DFT results

## Ba1 Hg2 O4 Sr1 [C2/m]
r²SCAN+rVV10 results
magnetic moment per atom: 0.00 μ_B/atom

## F2 Mn1 O3 S1 [Cc]
r²SCAN+U results
magnetic moment per atom: 0.00 μ_B/atom

## Ni3 Rh1 Y2 [R-3m]
r²SCAN results
magnetic moment per atom: 0.00 μ_B/atom

## MnMoI6 [P312]
r²SCAN+U+rVV10 results
magnetic moment per atom: 0.88 μ_B/atom

## Rh3 Si1 Tb2 [R-3m]
r²SCAN results
remark: 4f moments left out
magnetic moment per atom: 0.00 μ_B/atom

## monoclinic Sr2MnMoO6
r²SCAN+U results
magnetic moment per atom: 0.00 μ_B/atom

## Cl4 Mn1 Sr1 [P2_1/c]
r²SCAN+U results
magnetic moment per atom: 0.00 μ_B/atom

## K1 La1 Mn1 O6 W1 [P2_1/m]
r²SCAN+rVV10 results
magnetic moment per atom: 0.00 μ_B/atom

## Ac2 Ni2 O5 [P4/mmm]
r²SCAN+U results
magnetic moment per atom: 0.00 μ_B/atom

## B1 C2 Li1 [Amm2]
r²SCAN+rVV10 results
magnetic moment per atom: 0.00 μ_B/atom

## Au2 Bi1 Cs1 [I4_1/amd]
r²SCAN+rVV10 results
magnetic moment per atom: 0.00 μ_B/atom

## Pb1 Sn1 Te2 [R3m]
r²SCAN results
magnetic moment per atom: 0.00 μ_B/atom

## FeTiF7 [I4122]
r²SCAN+U results
magnetic moment per atom: 0.00 μ_B/atom

## double perovskite Ba2YOsO6
GGA-PBE results
magnetic moment per atom: 0.00 μ_B/atom

## Bi1 K1 O5 Si1 [P321]
r²SCAN results
magnetic moment per atom: 0.00 μ_B/atom

## Ni1 Ru1 Ta1 Te2 [Pnma]
r²SCAN+rVV10 results
magnetic moment per atom: 0.00 μ_B/atom

## Hf1 Li2 Mo1 O4 [I-4m2]
r²SCAN results
magnetic moment per atom: 0.22 μ_B/atom

## F3 Mo7 Rb3 S14 [P-6]
r²SCAN+rVV10 results
magnetic moment per atom: 0.00 μ_B/atom

## F3 Na1 Pd1 [Pnma]
HSE results
magnetic moment per atom: 0.00 μ_B/atom

## lead bromoiodide [R-3]
GGA-PBE results
magnetic moment per atom: 0.00 μ_B/atom

## stannic selenide [R-3m]
r²SCAN+rVV10 results
magnetic moment per atom: 0.00 μ_B/atom

## Cu3 H6 Ir1 [P6_322]
r²SCAN results
magnetic moment per atom: 0.00 μ_B/atom

## NaBaVO4 [P3m1]
r²SCAN+U results
magnetic moment per atom: 0.00 μ_B/atom

## Ru1 Te1 V1 [F-43m]
r²SCAN results
magnetic moment per atom: 0.33 μ_B/atom

## CsS2O6F [P1]
HSE results
magnetic moment per atom: 0.00 μ_B/atom

## cobalt monoselenide [I4/m]
GGA-PBEsol results
magnetic moment per atom: 0.00 μ_B/atom

## Br7 Cr3 K4 O6 [P-1]
r²SCAN results
magnetic moment per atom: 0.15 μ_B/atom

## As1 Co1 Fe1 O5 [C2/c]
HSE results
magnetic moment per atom: 0.00 μ_B/atom

## Ge1 K1 La1 S4 [P2_1]
GGA-PBE results
magnetic moment per atom: 0.00 μ_B/atom

## Cd1 Na2 O4 Pb1 [C2/m]
r²SCAN results
magnetic moment per atom: 0.00 μ_B/atom

## Pt1 Rb2 Se5 [P2_1/m]
r²SCAN+rVV10 results
magnetic moment per atom: 0.00 μ_B/atom

## Mn7 O10 Y2 [C2/m]
r²SCAN+U results
magnetic moment per atom: 0.00 μ_B/atom